Relaxed structures from a DFT study of these cases:
- tricarbonyl(cycloheptatriene)molybdenum adsorbed on a full inhibitor layer of ethanol (bound by EtOH → C2H5O* + ½ H2; 6.7 per nm²) on bare TiN(100)
- the reaction Mo(cht)(CO)3 → Mo(cht)(CO)2* + CO* (and then CO leaves to the gas; Mo(cht)(CO)3 = tricarbonyl(cycloheptatriene)molybdenum) at a full inhibitor layer of ethanol (bound by EtOH → C2H5O* + ½ H2; 6.7 per nm²) on bare TiN(100)
- the reaction Mo(cht)(CO)3 → C10H7MoO3* + H* (by C-H scission, on the surface's metal atoms; Mo(cht)(CO)3 = tricarbonyl(cycloheptatriene)molybdenum) at a full inhibitor layer of ethanol (bound by EtOH → C2H5O* + ½ H2; 6.7 per nm²) on bare TiN(100)
- the reaction [C2H5O]* + Mo(cht)(CO)3 → [C2H5O]Mo(cht)(CO)2* + CO (Mo(cht)(CO)3 = tricarbonyl(cycloheptatriene)molybdenum) at a full inhibitor layer of ethanol (bound by EtOH → C2H5O* + ½ H2; 6.7 per nm²) on bare TiN(100)
- tricarbonyl(cycloheptatriene)molybdenum adsorbed on a full inhibitor layer of ethanol (bound by EtOH → C2H5O* + ½ H2; 6.7 per nm²), less one molecule per cell, on bare TiN(100)
- the reaction Mo(cht)(CO)3 → Mo(cht)(CO)2* + CO* (and then CO leaves to the gas; Mo(cht)(CO)3 = tricarbonyl(cycloheptatriene)molybdenum) at a full inhibitor layer of ethanol (bound by EtOH → C2H5O* + ½ H2; 6.7 per nm²), less one molecule per cell, on bare TiN(100)
- the reaction Mo(cht)(CO)3 → C10H7MoO3* + H* (by C-H scission, on the surface's metal atoms; Mo(cht)(CO)3 = tricarbonyl(cycloheptatriene)molybdenum) at a full inhibitor layer of ethanol (bound by EtOH → C2H5O* + ½ H2; 6.7 per nm²), less one molecule per cell, on bare TiN(100)
- the reaction [C2H5O]* + Mo(cht)(CO)3 → [C2H5O]Mo(cht)(CO)2* + CO (Mo(cht)(CO)3 = tricarbonyl(cycloheptatriene)molybdenum) at a full inhibitor layer of ethanol (bound by EtOH → C2H5O* + ½ H2; 6.7 per nm²), less one molecule per cell, on bare TiN(100)

They can include metastable forms and reference structures, such as a clean host or a free molecule. Learned potentials proposed many of the starting structures, and made any amorphous part.

A slab (C32H63MoN80O14Ti80), relaxed in r2SCAN+rVV10 with the first 80 atoms held:
270
Lattice="13.3585 0 0 0 13.3585 0 0 0 30" pbc="T T F"
N 0 0 6
N 6.679 0 6
Ti 4.676 0.668 6
Ti 11.355 0.668 6
N 2.672 1.336 6
N 9.351 1.336 6
Ti 0.668 2.004 6
Ti 7.347 2.004 6
N 5.343 2.672 6
N 12.023 2.672 6
Ti 3.34 3.34 6
Ti 10.019 3.34 6
N 1.336 4.008 6
N 8.015 4.008 6
Ti 6.011 4.676 6
Ti 12.691 4.676 6
N 4.008 5.343 6
N 10.687 5.343 6
Ti 2.004 6.011 6
Ti 8.683 6.011 6
N 0 6.679 6
N 6.679 6.679 6
Ti 4.676 7.347 6
Ti 11.355 7.347 6
N 2.672 8.015 6
N 9.351 8.015 6
Ti 0.668 8.683 6
Ti 7.347 8.683 6
N 5.343 9.351 6
N 12.023 9.351 6
Ti 3.34 10.019 6
Ti 10.019 10.019 6
N 1.336 10.687 6
N 8.015 10.687 6
Ti 6.011 11.355 6
Ti 12.691 11.355 6
N 4.008 12.023 6
N 10.687 12.023 6
Ti 2.004 12.691 6
Ti 8.683 12.691 6
Ti 0 0 8.112
Ti 6.679 0 8.112
N 4.676 0.668 8.112
N 11.355 0.668 8.112
Ti 2.672 1.336 8.112
Ti 9.351 1.336 8.112
N 0.668 2.004 8.112
N 7.347 2.004 8.112
Ti 5.343 2.672 8.112
Ti 12.023 2.672 8.112
N 3.34 3.34 8.112
N 10.019 3.34 8.112
Ti 1.336 4.008 8.112
Ti 8.015 4.008 8.112
N 6.011 4.676 8.112
N 12.691 4.676 8.112
Ti 4.008 5.343 8.112
Ti 10.687 5.343 8.112
N 2.004 6.011 8.112
N 8.683 6.011 8.112
Ti 0 6.679 8.112
Ti 6.679 6.679 8.112
N 4.676 7.347 8.112
N 11.355 7.347 8.112
Ti 2.672 8.015 8.112
Ti 9.351 8.015 8.112
N 0.668 8.683 8.112
N 7.347 8.683 8.112
Ti 5.343 9.351 8.112
Ti 12.023 9.351 8.112
N 3.34 10.019 8.112
N 10.019 10.019 8.112
Ti 1.336 10.687 8.112
Ti 8.015 10.687 8.112
N 6.011 11.355 8.112
N 12.691 11.355 8.112
Ti 4.008 12.023 8.112
Ti 10.687 12.023 8.112
N 2.004 12.691 8.112
N 8.683 12.691 8.112
Ti 4.669 0.643 10.218
Ti 11.38 0.679 10.235
N 9.355 1.332 10.239
Ti 0.674 1.98 10.238
Ti 7.348 2.008 10.219
N 5.345 2.676 10.241
Ti 3.339 3.336 10.221
Ti 10.023 3.368 10.217
N 1.331 4.016 10.238
Ti 12.653 4.645 10.214
Ti 6.016 4.717 10.22
Ti 2.041 6.047 10.214
Ti 8.679 5.977 10.225
N 0.002 6.673 10.237
Ti 4.667 7.323 10.22
Ti 11.35 7.353 10.224
N 9.348 8.009 10.236
Ti 0.659 8.705 10.236
Ti 7.348 8.678 10.224
N 5.34 9.354 10.243
Ti 3.32 10.018 10.234
Ti 10.025 10.031 10.238
N 1.337 10.7 10.237
Ti 6.027 11.384 10.216
Ti 2.016 12.726 10.247
Ti 8.655 12.659 10.211
N 0.001 13.347 10.234
N 6.678 0.008 10.257
N 2.678 1.346 10.252
N 12.025 2.664 10.271
N 8.012 4.003 10.262
N 4.008 5.341 10.264
N 10.684 5.348 10.263
N 6.681 6.686 10.264
N 2.669 8.027 10.262
N 12.015 9.345 10.253
N 8.016 10.677 10.258
Ti 12.684 11.336 10.261
N 4.013 12.016 10.256
N 10.684 12.032 10.263
Ti 9.355 1.335 12.205
Ti 5.347 2.674 12.204
Ti 1.331 3.992 12.208
Ti 13.354 6.696 12.205
Ti 9.351 8.018 12.21
Ti 5.343 9.347 12.21
Ti 0.011 0 12.317
N 4.682 0.692 12.306
N 11.343 0.666 12.311
N 0.682 2.018 12.322
N 7.348 2.002 12.294
N 3.339 3.338 12.303
N 10.02 3.322 12.294
N 6.012 4.67 12.305
N 12.705 4.677 12.322
N 1.984 6.015 12.318
N 8.683 6.016 12.315
N 11.353 7.345 12.312
N 4.67 7.368 12.312
N 0.65 8.68 12.318
N 7.346 8.682 12.304
N 3.341 10.008 12.303
N 10.015 10.004 12.332
Ti 1.307 10.697 12.282
N 6.026 11.339 12.289
N 12.634 11.304 12.297
Ti 10.685 12.021 12.31
N 2.074 12.726 12.267
N 8.682 12.699 12.305
Ti 12.013 2.652 12.538
Ti 3.987 5.357 12.539
Ti 4.006 12.033 12.508
Ti 6.704 0.003 12.551
Ti 2.69 1.365 12.631
Ti 8.008 4.002 12.552
Ti 10.706 5.327 12.558
Ti 6.689 6.678 12.573
Ti 2.668 8.037 12.577
Ti 12.013 9.332 12.648
Ti 8.002 10.681 12.563
C 0.581 12.294 14.091
O 4.045 11.839 14.325
O 6.674 0.068 14.351
O 2.696 1.429 14.444
O 11.988 2.568 14.362
O 8.015 3.862 14.357
O 3.982 5.235 14.352
O 10.713 5.395 14.382
O 6.671 6.795 14.384
O 2.536 8.004 14.394
O 8.062 10.578 14.369
O 12.033 9.269 14.451
O 1.115 11.367 14.563
H 4.385 9.856 14.694
O 10.693 12.463 14.7
H 0.672 7.439 15.033
H 8.353 1.997 15.139
H 1.103 3.329 15.131
H 4.342 3.349 15.054
H 6.276 8.654 15.137
H 9.849 9.975 15.147
C 4.622 10.845 15.127
H 5.714 10.974 15.121
H 5.676 4.522 15.227
H 13.293 4.683 15.221
H 8.987 6.129 15.201
H 1.959 6.211 15.169
H 10.374 7.246 15.174
H 8.551 8.774 15.202
H 6.015 1.75 15.3
C 4.588 4.397 15.296
C 10.074 6.199 15.338
C 1.737 7.279 15.288
H 4.98 7.454 15.318
C 8.776 9.847 15.324
H 4.932 0.351 15.352
C 5.981 0.654 15.41
C 8.515 3.061 15.384
C 6.069 7.596 15.363
H 9.6 3.214 15.455
C 2.33 0.794 15.641
C 12.425 2.789 15.627
H 2.704 13.126 15.62
H 1.234 0.737 15.678
C 0.25 3.743 15.679
H 0.192 9.711 15.736
C 12.46 9.669 15.725
C 11.043 12.977 15.704
H 12.099 10.686 15.912
H 12.796 1.792 16.061
H 11.61 3.172 16.252
H 2.988 10.738 16.525
C 4.068 10.88 16.538
H 6.758 3.189 16.637
C 6.6 0.236 16.729
H 7.669 0.456 16.715
C 7.823 3.415 16.69
H 0.564 3.94 16.707
C 4.092 4.725 16.692
C 10.462 5.769 16.742
C 6.604 7.261 16.744
C 1.996 7.709 16.72
H 12.361 7.735 16.664
C 8.403 10.316 16.716
H 3.009 4.603 16.75
H 7.672 7.476 16.812
C 11.983 8.744 16.822
H 8.617 11.382 16.793
C 2.837 1.506 16.879
H 3.921 1.621 16.855
H 7.931 4.481 16.891
H 10.11 4.757 16.939
H 4.328 5.756 16.95
H 11.547 5.783 16.866
H 10.895 8.701 16.87
H 1.719 8.752 16.879
H 7.339 10.163 16.907
H 6.482 12.521 16.879
H 2.394 2.494 16.99
H 6.455 6.204 16.965
H 3.056 7.601 16.953
H 4.283 11.837 17.02
H 4.517 10.083 17.138
C 13.293 12.593 17.189
Mo 11.772 0.469 17.286
H 4.552 4.067 17.434
H 1.425 7.086 17.414
O 0.8 11.844 17.371
H 8.239 2.856 17.527
H 10.022 6.435 17.489
H 6.087 7.851 17.506
H 8.972 9.779 17.48
H 6.137 0.761 17.569
H 2.578 0.906 17.756
H 12.362 9.103 17.782
H 8.846 1.025 18.326
H 10.136 2.984 18.353
H 9.606 12.149 18.503
C 9.881 0.901 18.622
C 10.651 2.075 18.642
H 12.47 3.175 18.572
C 10.32 12.916 18.774
C 12.057 2.216 18.876
H 11.822 11.463 19.076
C 11.629 12.53 19.116
C 12.947 1.256 19.307
H 0.638 1.525 19.305
C 12.539 13.344 20.014
H 0.075 12.759 20.225
H 12.06 0.209 20.976

A slab (C32H63MoN80O14Ti80), relaxed in r2SCAN+rVV10 with the first 80 atoms held:
270
Lattice="13.3585 0 0 0 13.3585 0 0 0 30" pbc="T T F"
N 0 0 6
N 6.679 0 6
Ti 4.676 0.668 6
Ti 11.355 0.668 6
N 2.672 1.336 6
N 9.351 1.336 6
Ti 0.668 2.004 6
Ti 7.347 2.004 6
N 5.343 2.672 6
N 12.023 2.672 6
Ti 3.34 3.34 6
Ti 10.019 3.34 6
N 1.336 4.008 6
N 8.015 4.008 6
Ti 6.011 4.676 6
Ti 12.691 4.676 6
N 4.008 5.343 6
N 10.687 5.343 6
Ti 2.004 6.011 6
Ti 8.683 6.011 6
N 0 6.679 6
N 6.679 6.679 6
Ti 4.676 7.347 6
Ti 11.355 7.347 6
N 2.672 8.015 6
N 9.351 8.015 6
Ti 0.668 8.683 6
Ti 7.347 8.683 6
N 5.343 9.351 6
N 12.023 9.351 6
Ti 3.34 10.019 6
Ti 10.019 10.019 6
N 1.336 10.687 6
N 8.015 10.687 6
Ti 6.011 11.355 6
Ti 12.691 11.355 6
N 4.008 12.023 6
N 10.687 12.023 6
Ti 2.004 12.691 6
Ti 8.683 12.691 6
Ti 0 0 8.112
Ti 6.679 0 8.112
N 4.676 0.668 8.112
N 11.355 0.668 8.112
Ti 2.672 1.336 8.112
Ti 9.351 1.336 8.112
N 0.668 2.004 8.112
N 7.347 2.004 8.112
Ti 5.343 2.672 8.112
Ti 12.023 2.672 8.112
N 3.34 3.34 8.112
N 10.019 3.34 8.112
Ti 1.336 4.008 8.112
Ti 8.015 4.008 8.112
N 6.011 4.676 8.112
N 12.691 4.676 8.112
Ti 4.008 5.343 8.112
Ti 10.687 5.343 8.112
N 2.004 6.011 8.112
N 8.683 6.011 8.112
Ti 0 6.679 8.112
Ti 6.679 6.679 8.112
N 4.676 7.347 8.112
N 11.355 7.347 8.112
Ti 2.672 8.015 8.112
Ti 9.351 8.015 8.112
N 0.668 8.683 8.112
N 7.347 8.683 8.112
Ti 5.343 9.351 8.112
Ti 12.023 9.351 8.112
N 3.34 10.019 8.112
N 10.019 10.019 8.112
Ti 1.336 10.687 8.112
Ti 8.015 10.687 8.112
N 6.011 11.355 8.112
N 12.691 11.355 8.112
Ti 4.008 12.023 8.112
Ti 10.687 12.023 8.112
N 2.004 12.691 8.112
N 8.683 12.691 8.112
Ti 4.67 0.633 10.225
Ti 11.391 0.699 10.249
N 9.353 1.332 10.242
Ti 0.667 1.98 10.25
Ti 7.345 2.009 10.222
N 5.342 2.672 10.246
Ti 3.335 3.332 10.229
Ti 10.019 3.367 10.221
N 1.332 4.016 10.239
Ti 12.658 4.64 10.217
Ti 6.019 4.711 10.222
Ti 2.044 6.043 10.216
Ti 8.675 5.978 10.225
N 0.004 6.669 10.233
Ti 4.665 7.32 10.222
Ti 11.351 7.358 10.217
N 9.346 8.006 10.233
Ti 0.666 8.688 10.22
Ti 7.347 8.683 10.223
N 12.022 9.35 10.245
N 5.342 9.351 10.245
Ti 3.335 10.015 10.226
Ti 10.023 10.019 10.218
N 1.34 10.701 10.239
Ti 12.692 11.344 10.238
Ti 6.019 11.382 10.221
N 10.684 12.033 10.237
Ti 2.014 12.731 10.243
Ti 8.644 12.658 10.208
N 0.004 13.348 10.215
N 6.675 0.005 10.262
N 2.675 1.342 10.266
N 12.022 2.67 10.273
N 8.012 4.001 10.26
N 4.01 5.336 10.267
N 10.684 5.35 10.264
N 6.681 6.685 10.263
N 2.674 8.024 10.258
N 8.012 10.677 10.256
N 4.006 12.017 10.266
Ti 9.358 1.334 12.212
Ti 5.342 2.667 12.212
Ti 1.332 3.992 12.221
Ti 13.354 6.703 12.2
Ti 9.362 8.028 12.215
Ti 5.34 9.35 12.212
Ti 1.329 10.675 12.222
Ti 10.68 11.995 12.213
Ti 13.337 0.027 12.307
N 4.675 0.679 12.318
N 11.313 0.673 12.338
N 0.672 2.025 12.32
N 7.347 2.001 12.294
N 3.339 3.334 12.309
N 10.022 3.331 12.307
N 6.02 4.663 12.31
N 12.698 4.685 12.315
N 1.99 6.015 12.328
N 8.678 6.017 12.295
N 4.671 7.363 12.307
N 11.365 7.364 12.295
N 0.663 8.683 12.306
N 7.347 8.69 12.307
N 3.335 10.007 12.314
N 10.031 10.011 12.311
N 6.017 11.334 12.306
N 12.684 11.334 12.314
N 2.005 12.691 12.332
N 8.695 12.688 12.311
Ti 3.996 5.35 12.547
Ti 10.702 5.342 12.516
Ti 2.677 1.346 12.623
Ti 12.017 2.687 12.582
Ti 8.008 4.001 12.576
Ti 6.698 6.677 12.56
Ti 2.672 8.025 12.583
Ti 12.022 9.355 12.584
Ti 8.007 10.665 12.573
Ti 3.989 12.029 12.553
Ti 6.703 13.349 12.558
O 10.681 5.574 14.338
O 6.719 0.087 14.361
O 2.643 1.391 14.424
O 12.059 2.703 14.428
O 8.071 3.868 14.374
O 4.052 5.21 14.357
O 6.687 6.82 14.364
O 2.57 7.995 14.405
O 12.173 9.424 14.405
O 8.167 10.681 14.373
O 4.002 11.866 14.365
C 12.735 13.272 14.392
H 10.098 7.542 14.59
H 0.339 4.859 14.704
H 0.086 10.979 14.84
H 1.248 3.322 14.91
H 6.36 8.755 14.94
H 4.302 9.909 14.882
H 10.074 11.223 14.91
H 4.323 3.308 15.051
H 5.756 4.376 15.115
C 10.04 6.555 15.102
H 0.735 9.368 15.117
H 6.213 1.877 15.211
H 8.562 2.063 15.217
H 9.824 3.307 15.249
H 2.206 6.165 15.212
H 8.979 6.298 15.204
H 0.807 7.262 15.168
C 13.187 9.975 15.214
H 4.975 0.604 15.255
C 4.669 4.333 15.264
H 5.06 7.593 15.314
C 6.15 7.73 15.285
C 4.528 10.921 15.259
H 5.621 11.039 15.295
C 9.037 11.302 15.287
O 12.128 13.145 15.348
C 6.047 0.798 15.365
C 8.748 3.14 15.366
C 0.511 4.001 15.356
C 1.897 7.205 15.351
H 8.775 12.363 15.356
C 2.167 0.866 15.635
C 12.546 3.29 15.575
H 2.326 13.141 15.634
H 1.086 1.045 15.691
H 11.804 3.988 15.98
H 12.725 2.442 16.318
H 0.926 4.37 16.295
H 11.771 6.964 16.305
C 10.723 6.689 16.445
H 7.823 7.798 16.645
H 9.307 9.6 16.575
C 8.951 10.63 16.64
H 2.832 10.931 16.592
C 3.915 11.075 16.637
C 6.545 0.391 16.738
C 8.284 3.562 16.747
C 4.32 4.703 16.693
C 6.764 7.542 16.66
C 12.748 10.07 16.658
H 3.92 1.441 16.762
C 2.837 1.517 16.83
H 3.239 4.679 16.846
C 2.205 7.658 16.765
H 11.87 10.711 16.75
H 7.607 0.61 16.853
H 2.572 2.572 16.892
H 7.218 3.364 16.877
H 8.451 4.633 16.888
H 4.672 5.707 16.925
H 3.28 7.614 16.947
H 1.87 8.681 16.939
H 6.402 12.678 16.89
H 10.676 5.731 16.965
H 6.664 6.505 16.987
H 12.499 9.081 17.047
H 7.915 10.62 16.987
H 4.112 12.069 17.043
H 10.245 7.45 17.067
H 4.331 10.332 17.322
H 0.183 10.501 17.27
O 9.931 0.369 17.425
H 4.781 4.001 17.393
H 6.269 8.189 17.388
H 9.555 11.169 17.37
H 5.999 0.924 17.52
H 8.836 3.014 17.514
H 1.708 7.006 17.489
H 2.515 1.027 17.749
C 10.781 1.079 17.786
H 12.995 5.235 18.014
O 0.421 12.944 18.032
C 13.227 0.605 18.055
Mo 12.211 2.249 18.332
H 1.553 4.003 18.678
C 12.865 4.503 18.809
H 10.798 5.05 18.819
C 0.621 3.78 19.185
C 11.505 4.336 19.22
C 10.94 3.288 19.974
H 9.858 3.31 20.053
C 12.952 1.866 20.401
C 0.68 2.924 20.426
C 11.576 2.139 20.509
H 1.647 2.423 20.458
H 13.253 0.873 20.718
H 10.918 1.357 20.872
H 0.606 3.543 21.332

A slab (C22H55N80O11Ti80), relaxed in r2SCAN+rVV10 with the first 80 atoms held:
248
Lattice="13.3585 0 0 0 13.3585 0 0 0 25" pbc="T T F"
N 0 0 6
N 6.679 0 6
Ti 4.676 0.668 6
Ti 11.355 0.668 6
N 2.672 1.336 6
N 9.351 1.336 6
Ti 0.668 2.004 6
Ti 7.347 2.004 6
N 5.343 2.672 6
N 12.023 2.672 6
Ti 3.34 3.34 6
Ti 10.019 3.34 6
N 1.336 4.008 6
N 8.015 4.008 6
Ti 6.011 4.676 6
Ti 12.691 4.676 6
N 4.008 5.343 6
N 10.687 5.343 6
Ti 2.004 6.011 6
Ti 8.683 6.011 6
N 0 6.679 6
N 6.679 6.679 6
Ti 4.676 7.347 6
Ti 11.355 7.347 6
N 2.672 8.015 6
N 9.351 8.015 6
Ti 0.668 8.683 6
Ti 7.347 8.683 6
N 5.343 9.351 6
N 12.023 9.351 6
Ti 3.34 10.019 6
Ti 10.019 10.019 6
N 1.336 10.687 6
N 8.015 10.687 6
Ti 6.011 11.355 6
Ti 12.691 11.355 6
N 4.008 12.023 6
N 10.687 12.023 6
Ti 2.004 12.691 6
Ti 8.683 12.691 6
Ti 0 0 8.112
Ti 6.679 0 8.112
N 4.676 0.668 8.112
N 11.355 0.668 8.112
Ti 2.672 1.336 8.112
Ti 9.351 1.336 8.112
N 0.668 2.004 8.112
N 7.347 2.004 8.112
Ti 5.343 2.672 8.112
Ti 12.023 2.672 8.112
N 3.34 3.34 8.112
N 10.019 3.34 8.112
Ti 1.336 4.008 8.112
Ti 8.015 4.008 8.112
N 6.011 4.676 8.112
N 12.691 4.676 8.112
Ti 4.008 5.343 8.112
Ti 10.687 5.343 8.112
N 2.004 6.011 8.112
N 8.683 6.011 8.112
Ti 0 6.679 8.112
Ti 6.679 6.679 8.112
N 4.676 7.347 8.112
N 11.355 7.347 8.112
Ti 2.672 8.015 8.112
Ti 9.351 8.015 8.112
N 0.668 8.683 8.112
N 7.347 8.683 8.112
Ti 5.343 9.351 8.112
Ti 12.023 9.351 8.112
N 3.34 10.019 8.112
N 10.019 10.019 8.112
Ti 1.336 10.687 8.112
Ti 8.015 10.687 8.112
N 6.011 11.355 8.112
N 12.691 11.355 8.112
Ti 4.008 12.023 8.112
Ti 10.687 12.023 8.112
N 2.004 12.691 8.112
N 8.683 12.691 8.112
Ti 4.676 0.64 10.222
Ti 11.362 0.71 10.215
N 9.349 1.332 10.242
Ti 0.67 2.005 10.222
Ti 7.351 2.007 10.229
N 5.345 2.674 10.246
Ti 3.34 3.333 10.226
Ti 10.024 3.366 10.225
N 1.333 4.021 10.239
Ti 12.652 4.64 10.217
Ti 6.017 4.712 10.223
Ti 2.042 6.039 10.219
Ti 8.677 5.979 10.228
N 0.003 6.667 10.237
Ti 4.667 7.319 10.222
Ti 11.353 7.362 10.222
N 9.346 8.005 10.236
Ti 0.668 8.684 10.219
Ti 7.348 8.682 10.224
N 5.343 9.351 10.246
Ti 3.335 10.009 10.222
Ti 10.018 10.018 10.221
N 1.339 10.699 10.231
Ti 12.681 11.315 10.216
Ti 6.016 11.385 10.222
N 10.683 12.033 10.236
Ti 2.041 12.722 10.212
Ti 8.644 12.657 10.211
N 0.003 13.348 10.235
N 6.677 0.006 10.266
N 2.677 1.343 10.258
N 12.02 2.67 10.264
N 8.013 4.002 10.263
N 4.01 5.337 10.268
N 10.684 5.352 10.267
N 6.682 6.685 10.264
N 2.674 8.021 10.257
N 12.021 9.346 10.254
N 8.011 10.678 10.259
N 4.01 12.016 10.266
Ti 13.351 0.017 12.207
Ti 9.358 1.332 12.214
Ti 5.342 2.669 12.216
Ti 1.33 3.993 12.216
Ti 13.355 6.702 12.206
Ti 9.361 8.028 12.218
Ti 5.341 9.35 12.213
Ti 1.328 10.679 12.209
Ti 10.693 12.006 12.208
N 4.672 0.682 12.318
N 11.349 0.651 12.342
N 0.664 2.002 12.298
N 7.349 1.998 12.302
N 3.334 3.331 12.313
N 10.026 3.324 12.31
N 6.018 4.665 12.31
N 12.701 4.678 12.316
N 1.988 6.015 12.329
N 8.68 6.018 12.302
N 4.67 7.364 12.312
N 11.365 7.366 12.311
N 0.661 8.687 12.306
N 7.347 8.69 12.311
N 3.334 10.01 12.305
N 10.031 10.016 12.312
N 6.016 11.337 12.308
N 12.693 11.367 12.338
N 1.987 12.691 12.318
N 8.698 12.691 12.323
Ti 10.708 5.336 12.535
Ti 3.99 5.353 12.547
Ti 3.992 12.03 12.539
Ti 2.669 1.343 12.567
Ti 12.024 2.66 12.604
Ti 8.006 4.006 12.564
Ti 6.695 6.68 12.573
Ti 2.671 8.031 12.575
Ti 12.025 9.355 12.582
Ti 8.01 10.671 12.566
Ti 6.696 13.353 12.57
O 6.669 0.097 14.378
O 2.528 1.304 14.388
O 12.086 2.641 14.404
O 8.063 3.864 14.369
O 4.023 5.185 14.363
O 10.695 5.534 14.354
O 6.679 6.807 14.371
O 2.558 8.023 14.394
O 12.152 9.451 14.412
O 8.15 10.672 14.377
O 4.004 11.86 14.354
H 10.135 7.49 14.689
H 4.383 3.217 14.8
H 4.369 9.893 14.797
H 0.032 4.925 14.895
H 0.657 0.773 15.037
H 1.186 3.555 15.025
H 0.703 9.91 15.02
H 10.05 11.151 14.981
H 12.908 11.26 15.016
H 8.531 2.008 15.105
H 9.837 3.212 15.127
H 5.723 4.354 15.135
H 1.989 6.212 15.136
H 0.724 7.471 15.132
H 6.428 8.69 15.122
H 1.906 12.86 15.119
H 6.227 1.904 15.224
C 4.634 4.223 15.184
C 10.078 6.491 15.171
C 13.014 10.186 15.241
C 4.563 10.899 15.208
H 5.652 11.049 15.248
C 1.72 0.573 15.271
H 4.932 0.688 15.274
C 8.764 3.073 15.292
H 9.017 6.236 15.278
C 1.799 7.276 15.311
H 5.043 7.578 15.306
C 9.001 11.275 15.31
H 8.775 12.349 15.349
C 6.015 0.834 15.377
C 6.138 7.653 15.351
C 0.334 4.066 15.494
C 12.515 3.123 15.642
H 11.683 3.655 16.12
H 12.777 2.27 16.282
H 11.834 6.821 16.365
H 0.664 4.431 16.47
C 10.78 6.579 16.512
H 2.866 10.828 16.529
C 4.141 4.327 16.614
H 9.111 9.583 16.64
C 3.946 10.982 16.589
C 2.013 0.952 16.709
C 8.384 3.446 16.712
H 3.06 4.184 16.658
C 6.648 7.279 16.73
C 2.161 7.637 16.737
C 12.711 9.937 16.705
C 8.822 10.636 16.674
C 6.491 0.411 16.754
H 7.724 7.445 16.806
H 7.559 0.601 16.873
H 3.065 0.767 16.934
H 1.808 2.01 16.884
H 7.318 3.285 16.887
H 8.603 4.499 16.893
H 6.449 6.226 16.938
H 3.22 7.44 16.914
H 1.969 8.691 16.937
H 11.678 10.211 16.927
H 6.315 12.704 16.905
H 4.377 5.306 17.034
H 10.713 5.629 17.046
H 12.847 8.885 16.957
H 7.776 10.696 16.982
H 4.128 11.96 17.038
H 10.333 7.358 17.135
H 4.614 3.561 17.233
H 4.366 10.214 17.243
H 0.015 10.533 17.336
H 1.403 0.359 17.394
H 8.947 2.844 17.43
H 1.577 7.038 17.441
H 9.433 11.144 17.423
H 5.956 0.965 17.53
H 6.155 7.886 17.494
